First-principles data

We ran MACE-MPA-0 (machine-learned potential) on Fe5Co2MnNi2 (space group P4/mmm) (at 6 GPa) and found that its mean atomic volume is 11.3 Å³/atom.